With Stillinger-Weber (force field), we obtain for a sheet of WMoSe3Te (+1.5% uniaxial strain in its plane, at right angles to a shortest lattice vector) a strain-induced change in total energy of 2.356 meV atom⁻¹ and an in-plane uniaxial stress (+ tensile, − compressive) of 1.536 N/m.
Calculations on orthorhombic AgRe2 [Cmmm] with DFT-PBE yield a DOS within ~0.2 eV of E_F of 0.915 states/eV per atom.
Calculations on Ta3NbC4 [Pm-3m] with rev-vdW-DF2 yield an atomic volume of 11 Å³/atom.
With DFT-PBEsol, we obtain for orthorhombic SnPd [Pnma] (+1% biaxial strain parallel to (010), zero out-of-plane strain) a mean NN distance of 2.670 Å, a shortest Sn–X distance (X in the first shell) of 2.670 Å and a maximum first-shell Sn–neighbour separation r_max of 2.818 Å.
With DFT (LDA), we obtain for cubic PbZrO3 [Pm-3m] (started as Pm-3m) a calculated electronic band gap of 2.2 eV.
With vdW-DF-cx, we obtain for orthorhombic PbLaLiP2 [Pmmm] a DOS within ~0.2 eV of E_F of 0.290 states/eV per atom.
Calculations on triclinic Hg5CdTe6 [P1] with HSE06@PBE yield a calculated direct gap E_g,dir of 1.220 eV.
With optB88-vdW, we obtain for Cs2AgBiBr6 [Fm-3m] a K_0 of 25 GPa. Experimentally, it has a bulk modulus of 27.3 GPa.